DFT results

compound & method & remark & result & expt. \\
\hline
BaZrO$_3$/BaZr$_x$Sn$_{1-x}$O$_3$ (x = 0.75) heterostructure, pseudomorphic on BaZr$_{0.75}$Sn$_{0.25}$O$_3$(001) & a dielectric-dependent hybrid with spin–orbit coupling & - & valence band offset ΔE$_v$ (positive if lower in BaZr$_{0.75}$Sn$_{0.25}$O$_3$) 0.014 eV; calculated bandgap of BaZrO$_3$ 5.204 eV; calculated bandgap of BaZr$_{0.75}$Sn$_{0.25}$O$_3$ 5.434 eV & - \\
film of cubic AlSb(110) on cubic InAs(110), coincidence cell 2 & r2SCAN+rVV10 with HSE06 band edges & this method missed its lab check & valence band offset ΔE$_v$ (positive if lower in InAs) 0.18 eV; conduction band offset ΔE$_c$ (positive if lower in InAs) 1.45 eV & the interface of AlSb with InAs: conduction band offset 1.35 eV (in size); the interface of InAs with AlSb: valence band offset 0.11 eV (AlSb's edge is the higher, 300 K) \\
film of tetragonal Zr$_3$GeO$_8$(001) on orthorhombic Ca$_2$Sn(100) & r2SCAN+rVV10 with HSE06 band edges & - & valence band offset ΔE$_v$ (positive if lower in Ca$_2$Sn) -4.18 eV; conduction band offset ΔE$_c$ (positive if lower in Ca$_2$Sn) 1.16 eV & - \\
P63mc AlN(11-20) on Pnma Sr2Sn(100) & r2SCAN+rVV10 & - & interfacial work of separation 0.92 J/m²; shortest interatomic distance across the interface 2.53 angstrom; potential step due to the interface dipole 1.18 eV & - \\